Q: What does AM05 give for a neutral calcium-on-indium antisite (Ca_In) in double perovskite Ca2InO6Os (simulation box of 40 atoms) (remark: not the ground state)?
A: The calculated ε(lowest unoccupied) − ε(highest occupied) is 0.000 eV.

Q: What does r²SCAN give for a neutral aluminum interstitial (Al_i) in Al3In4P7 (R3m, rhombohedral) (simulation box of 42 atoms)?
A: The calculated ε(lowest unoccupied) − ε(highest occupied) is 0.000 eV.

Q: What does HSE give for a neutral antimony-on-gallium antisite (Sb_Ga) (site 5 of 5) in AsGa5InSb5 (P3m1, trigonal) (simulation box of 36 atoms)?
A: The calculated ε(lowest unoccupied) − ε(highest occupied) is 0.000 eV, the net spin magnetisation per cell is 0.000 μB and the largest single-site spin moment (m_max) is 0.000 μB.

Q: What does HSE give for tantalum on the lanthanum site (Ta_La) in tetragonal LaO4V (I41/amd, tetragonal) (1/6 substitution)?
A: The calculated ε(lowest unoccupied) − ε(highest occupied) is 2.327 eV, the net spin magnetisation per cell is 2 μB and the largest single-site spin moment (m_max) is 0.736 μB.

Q: What does r²SCAN+rVV10 give for phosphorus on the nitrogen site (P_N) (next to 2 Si and 2 Sn) in GeN8Si2Sn3 (R3m, rhombohedral) (1/16 substitution)?
A: The calculated ε(lowest unoccupied) − ε(highest occupied) is 0.000 eV.

Task: estimate the GGA-PBEsol result for a neutral arsenic-on-phosphorus antisite (As_P) (site 1 of 2) in As5Ga3In4P2 (R3m, rhombohedral) (simulation box of 42 atoms).
Answer: calculated ε(lowest unoccupied) − ε(highest occupied) 0.000 eV

Task: estimate the HSE result for Mn substituting for Cu in CuI2O6 (P21) (1 in 4).
Answer: calculated ε(lowest unoccupied) − ε(highest occupied) 2.155 eV, net spin magnetisation per cell 8 μB and largest single-site spin moment (m_max) 4.565 μB

Q: What does SCAN+rVV10 give for nevskite (BiSe)?
A: The calculated ε(lowest unoccupied) − ε(highest occupied) is 0.000 eV.

Task: estimate the LDA result for a neutral tin vacancy (V_Sn) (site 2 of 2) in ordered Sn0.2Ge0.4Si0.4 (Imm2, orthorhombic) (simulation box of 30 atoms).
Answer: calculated ε(lowest unoccupied) − ε(highest occupied) 0.000 eV

Q: What does LDA give for β-MoSi2 (P6222, hexagonal)?
A: The calculated ε(lowest unoccupied) − ε(highest occupied) is 0.025 eV.

Task: estimate the SG4 result for a neutral selenium vacancy (V_Se) (site 6 of 6) in Cd5Se6Te2Zn3 (R3m, rhombohedral) (simulation box of 48 atoms).
Answer: calculated ε(lowest unoccupied) − ε(highest occupied) 0.000 eV

Q: What does HSE give for a neutral gallium vacancy (V_Ga) (site 4 of 4) in Al3Ga4N8Sc (Cm, monoclinic) (simulation box of 32 atoms) (remark: doubtful)?
A: The calculated ε(lowest unoccupied) − ε(highest occupied) is 0.398 eV.

Task: estimate the r²SCAN result for selenium on the iodine site (Se_I) (next to 2 Ga, 3 K and 1 Na) in GaI4K2Na (P2/m, monoclinic) (25% Se substitution).
Answer: calculated ε(lowest unoccupied) − ε(highest occupied) 0.000 eV

Task: estimate the GGA-PBEsol result for carbon on the oxygen site (C_O) in cubic antiperovskite Ca3GeO (14.3% C substitution).
Answer: calculated ε(lowest unoccupied) − ε(highest occupied) 0.000 eV

Task: estimate the sX-LDA result for a neutral interstitial hydrogen atom (H_i) in C2K2MgO6 (R-3m, rhombohedral) (simulation box of 33 atoms).
Answer: calculated ε(lowest unoccupied) − ε(highest occupied) 3.021 eV, net spin magnetisation per cell 1 μB and largest single-site spin moment (m_max) 0.400 μB

Task: estimate the vdW-DF2 result for copper on the zinc site (Cu_Zn) (site 4 of 4) in Hg3Te7Zn4 (Cm, monoclinic) (1/12 substitution).
Answer: calculated ε(lowest unoccupied) − ε(highest occupied) 0.000 eV

Task: estimate the mBEEF result for a neutral interstitial helium atom (He_i) in As2HgSn (I-42d, tetragonal) (simulation box of 32 atoms).
Answer: calculated ε(lowest unoccupied) − ε(highest occupied) 0.015 eV

Q: What does OFR2 give for iridium on the copper site (Ir_Cu) in chalcopyrite CuInS2 (I-42d, tetragonal) (1/8 substitution) (remark: doubtful: the moment doesn't fit the electron count, so bands are partly filled on this k-mesh)?
A: The calculated ε(lowest unoccupied) − ε(highest occupied) is 0.000 eV.

Q: What does r²SCAN+rVV10 give for cadmium on the germanium site (Cd_Ge) in thortveitite-type Ge2In2O7 (C2/m, monoclinic) (1/6 substitution)?
A: The calculated ε(lowest unoccupied) − ε(highest occupied) is 0.519 eV.

Q: What does LDA give for AgAsS (Pnma, orthorhombic)?
A: The calculated ε(lowest unoccupied) − ε(highest occupied) is 0.000 eV.

Task: estimate the HSE result for platinum on the thallium site (Pt_Tl) (site 1 of 2) in Br6GeHgTl2 (R3, rhombohedral) (1/6 substitution).
Answer: calculated ε(lowest unoccupied) − ε(highest occupied) 1.411 eV, net spin magnetisation per cell 1 μB and largest single-site spin moment (m_max) 0.517 μB

Task: estimate the r²SCAN result for chromium on the calcium site (Cr_Ca) (10-fold site) in Ca3OSi (Imma, orthorhombic) (4.17% Cr substitution).
Answer: calculated ε(lowest unoccupied) − ε(highest occupied) 0.000 eV

Task: estimate the HSE result for rhodium on the gallium site (Rh_Ga) (site 2 of 2) in α′-Ga2S3 (Cc, monoclinic) (1/12 substitution).
Answer: calculated ε(lowest unoccupied) − ε(highest occupied) 1.188 eV, net spin magnetisation per cell 2 μB and largest single-site spin moment (m_max) 1.059 μB

Q: What does GGA-PBEsol give for a neutral silicon vacancy (V_Si) (site 1 of 4) in ordered Sn0.0625Si0.4375Ge0.5 (P-42m, tetragonal) (simulation box of 32 atoms)?
A: The calculated ε(lowest unoccupied) − ε(highest occupied) is 0.000 eV.